crystal & space group & case & method & remark & result \\
\hline
monoclinic zirconium dioxide & No. 14 & defect pair of an oxygen monovacancy and nitrogen on the oxygen site (V_O–N_O), charge 0, spin 1/2, on the O site with 4 Zr at a mean 2.21 Å and the O site with 3 Zr at a mean 2.09 Å, about C1 symmetry, nucleus: Zr with 5 O at 2.09 to 2.18 Å and 1 N at 2.12 Å, 4.14 Å from the atom with the most spin & PBEsol on HSE06 geometries & hardly checked against measurements for such a metal; the orbital term is left out, and may be large; the isotropic part lacks core polarization & axial ⁹¹Zr hyperfine coupling b (A∥ = a + 2b) -7.50 MHz \\
the reaction HCHO* → HCO* + H* on Si-terminated IrSi(011) (axes b < a < c) & - & - & rev-vdW-DF2 & this method missed its lab check & activation barrier from the adsorbed reactant 0.67 eV; energy of the transition state relative to the gas-phase reactant -1.17 eV \\
an extra C atom in amorphous Ta36Si14N50 & - & in one cell, at the most stable site, with nearby atoms Si 1.91, Ta 2.09, Ta 2.25, Ta 2.29, Ta 2.30 Å away, without zero-point energy & PBEsol on rescaled r2SCAN geometries & not checked against measurements; the glass itself settled at a site, which makes this unsure; a learned potential made the glass & solution energy at the most stable site (per atom, from diamond) 0.13 eV \\
amorphous Ga-Zn-O with Ga:Zn = 1:5 & - & O atom (bonded to 4 Zn; 3.31 Å from the defect) at an O vacancy holding two H (charge +2; as one H on metal and a hydroxyl; the missing O was bonded to 4 Zn; nearest metals Zn at 2.1 Å, Zn at 2.2 Å, Zn at 2.3 Å, Zn at 2.8 Å and Zn at 3.7 Å) & HSE06 on r2SCAN geometries & such values missed their lab check; a learned potential made the glass & quadrupole coupling C_Q of ¹⁷O 1.94 MHz \\
reaction 3 RhH(PF3)4(g) + 4 SiH4(g) → Rh3Si4(s) + 12 PF3(g) + 19/2 H2(g) & - & - & rev-vdW-DF2 & this method missed its lab check, putting depositions too far uphill & electronic reaction energy 0.02 eV; reaction free energy with each gas at 1 bar (200 °C) -10.47 eV; reaction free energy with each gas at 1 bar (300 °C) -12.43 eV; reaction free energy with each gas at 1 bar (400 °C) -14.39 eV \\
the gas-phase dissociative electron attachment e⁻ + ZnHI → ZnH⁻ + I & - & - & B2GP-PLYP-D3(BJ)//ωB97X-D3(BJ) & not checked against measurements & thermochemical threshold energy at 0 K 2.67 eV \\
zinc-blende GaP & F-43m & vanadium (V, which isn't a vacancy) on Ga's site & HSE06 & - & distance from the V atom to its nearest neighbour, P (charge 0) 2.36 Å; displacement of the V atom from the lattice site (charge 0) 0.07 Å; distance from the V atom to its nearest neighbour, P (charge -1) 2.39 Å; displacement of the V atom from the lattice site (charge -1) 0.10 Å \\
NHCHCHNH(ads) on NiAl(110) with Al/Ni termination & - & - & rev-vdW-DF2 & this method missed its lab check on binding energies & harmonic free energy of adsorption at 10 Pa (200 °C) -0.80 eV; harmonic free energy of adsorption at 10 Pa (300 °C) -0.50 eV; harmonic free energy of adsorption at 10 Pa (400 °C) -0.20 eV \\
methylated amorphous SiO2 (a model of SiOCH), with 2.8 Si-CH3 and 1.4 OH per nm² & - & reaction O-H* + SiH3(NiPr2) → O-SiH2(NiPr2)* + H2 (SiH3(NiPr2) = (diisopropylamino)silane), 1.45 nm² cell, gas at 10 Pa & transition-state theory on ωB97M-V//r2SCAN+rVV10 & r2SCAN+rVV10 missed its lab check on sticking probabilities; one patch of a glass that a learned potential made; the slab may have a lower form; with estimated vibrations & log10 of the rate constant of the reaction from the adsorbed state in s⁻¹ (250 °C) -4.0 \\
gas-phase dissociation Si(iPr)Cl3 → Si(iPr)Cl2 + Cl & - & - & PBE0-D3(BJ)//ωB97X-D3(BJ) & not checked against measurements & bond dissociation energy at 0 K 4.69 eV \\
Al-doped m-ZrO2 (P21/c), 6.25 cat% Al, with 1.56% compensating O vacancies & - & clamped to the polar phase's (111) plane at +2% biaxial strain, in its own lowest orientation, one quasi-random Zr30Al2O63 cell & HSE06 on r2SCAN+rVV10 geometries & not checked against measurements & calculated band gap (counting any defect levels) 5.31 eV \\
bare Ir(111) & - & Si atom (bonded to 4 Cl, and to Ir of the surface) of intact adsorbed SiCl4, coverage 0.98 per nm² & r2SCAN+rVV10 & at best metastable, as a reacted form is lower & shortest bond length Si-Cl 2.08 Å; longest bond length Si-Cl 2.36 Å; bond length Si-Ir (to the surface) 2.33 Å; height above the adsorbate-free surface's top heavy atom 2.4 Å \\